Computed values

compound  symmetry  case  method  remark  result
CoPt  -  (11-20) film, about 8 Å thick ({110} on the underlying cubic axes), with Ir for the outermost Co  PBE  -  average nearest-neighbor distance 2.581 Å; thickness between the outermost atoms 6.886 Å; distance from a substituent to the closest unsubstituted atom of the slab 2.515 Å
Zr2TaC3  I4/mmm  (001) surface, 13.8 Å film  PBEsol  -  average nearest-neighbor distance 2.210 Å; slab thickness d between the centres of the outermost atoms 11.30 Å; minimum nearest-neighbour distance 2.176 Å
InGaAlAs3  -  (10-10) film, about 7 Å thick (on the ordered crystal's own axes), with P for the outermost As  PBEsol  -  average nearest-neighbor distance 2.395 Å; thickness between the outermost atoms 5.184 Å; distance from a substituent to the closest unsubstituted atom of the slab 2.270 Å
Sr₂LaTaAs₄  C2/m, No. 12  (100)-oriented surface, 21.4 Å film  PBE  -  average nearest-neighbor distance 2.815 Å; slab thickness d between the centres of the outermost atoms 20.37 Å; minimum nearest-neighbour distance 2.582 Å
Sc₂AlN₃  P3̄m1, No. 164  (101̄0)-oriented surface, 5.3 Å film  PBEsol  -  average nearest-neighbor distance 1.940 Å; slab thickness d between the centres of the outermost atoms 4.681 Å; minimum nearest-neighbour distance 1.823 Å
TiSnSe₄  P2/m, No. 10  sheet, 2 layers  PBE+D3(BJ)  -  average nearest-neighbor distance 2.592 Å; thickness between the outermost atoms 9.191 Å; mean spacing of neighbouring layers 6.007 Å
NbV  Cmmm, No. 65  (010)-oriented surface, 13.9 Å film  PBE  -  average nearest-neighbor distance 2.652 Å; slab thickness d between the centres of the outermost atoms 11.62 Å; minimum nearest-neighbour distance 2.612 Å
Fe  -  (001) film, about 8 Å thick, with Ni for the outermost Fe  PBEsol  doubtful: the cells may be in different spin or electronic states, so their differences needn't come from the stated change  average nearest-neighbor distance 2.406 Å; thickness between the outermost atoms 7.429 Å; distance from a substituent to the closest unsubstituted atom of the slab 2.442 Å
CoCu2  -  (0001) film, about 13 Å thick ({111} on the underlying cubic axes), with Mg for the outermost Cu  PBE  -  average nearest-neighbor distance 2.520 Å; thickness between the outermost atoms 10.95 Å; distance from a substituent to the closest unsubstituted atom of the slab 2.724 Å
rutile molybdenum(IV) oxide  -  (001)-oriented surface, 4.0 Å film  r2SCAN  -  average nearest-neighbor distance 1.929 Å; slab thickness d between the centres of the outermost atoms 2.561 Å; minimum nearest-neighbour distance 1.921 Å
BiGaO₃  C2/m, No. 12  (001)-oriented surface, 20.7 Å film  PBE  -  average nearest-neighbor distance 2.049 Å; slab thickness d between the centres of the outermost atoms 18.17 Å
NaBi  -  (110) film, about 7 Å thick ({100} on the underlying cubic axes), with Rb for the outermost Na  PBE  -  average nearest-neighbor distance 3.451 Å; thickness between the outermost atoms 7.227 Å; distance from a substituent to the closest unsubstituted atom of the slab 3.705 Å
AlN  Fm-3m  (001) surface, 22.2 Å film  PBEsol  -  average nearest-neighbor distance 2.017 Å; slab thickness d between the centres of the outermost atoms 20.31 Å; minimum nearest-neighbour distance 1.997 Å
gallium monosulfide (GaS)  R3m, No. 160  sheet, 3 layers  PBE+D3(BJ)  -  average nearest-neighbor distance 2.341 Å; thickness between the outermost atoms 19.98 Å; mean spacing of neighbouring layers 7.674 Å
AlAs  -  (110) film, about 14 Å thick, with P for the outermost As  r2SCAN  -  average nearest-neighbor distance 2.407 Å; thickness between the outermost atoms 12.19 Å; distance from a substituent to the closest unsubstituted atom of the slab 2.347 Å
CaAgCoAs₂  I4̄m2, No. 119  (100)-oriented surface, 6.2 Å film  PBEsol  -  average nearest-neighbor distance 2.496 Å; slab thickness d between the centres of the outermost atoms 5.114 Å; minimum nearest-neighbour distance 2.271 Å
BaAg₂TiSe₄  I222, No. 23  (010)-oriented surface, 7.5 Å film  PBEsol  -  average nearest-neighbor distance 2.539 Å; slab thickness d between the centres of the outermost atoms 6.919 Å; minimum nearest-neighbour distance 2.368 Å
PtCu₄  Immm, No. 71  (001)-oriented surface, 19.7 Å film  PBE  -  average nearest-neighbor distance 2.552 Å; slab thickness d between the centres of the outermost atoms 18.36 Å; minimum nearest-neighbour distance 2.528 Å
In₃PAs₂  P3m1, No. 156  (112̄0)-oriented surface, 8.6 Å film  PBE  -  average nearest-neighbor distance 2.609 Å; slab thickness d between the centres of the outermost atoms 7.155 Å; minimum nearest-neighbour distance 2.547 Å
cobalt ditelluride (CoTe₂)  Pnnm, No. 58  (010)-oriented surface, 9.3 Å film  PBEsol  -  average nearest-neighbor distance 2.471 Å; slab thickness d between the centres of the outermost atoms 8.074 Å; minimum nearest-neighbour distance 2.410 Å
PtInAl  F4̄3m, No. 216  (110)-oriented surface, 4.4 Å film  PBE  -  average nearest-neighbor distance 2.534 Å; slab thickness d between the centres of the outermost atoms 3.038 Å; minimum nearest-neighbour distance 2.417 Å
vanadium(IV) oxide(B)  C2/m, No. 12  (100)-oriented surface, 17.2 Å film  PBE  -  average nearest-neighbor distance 1.806 Å; slab thickness d between the centres of the outermost atoms 15.64 Å; minimum nearest-neighbour distance 1.661 Å
TiNbGe₄  Amm2, No. 38  (010)-oriented surface, 3.7 Å film  PBE  -  average nearest-neighbor distance 2.620 Å; slab thickness d between the centres of the outermost atoms 3.579 Å; minimum nearest-neighbour distance 2.548 Å
Zr₄CAs₄  I4/mmm, No. 139  (100)-oriented surface, 4.6 Å film  PBEsol  -  average nearest-neighbor distance 2.416 Å; slab thickness d between the centres of the outermost atoms 2.927 Å; minimum nearest-neighbour distance 1.993 Å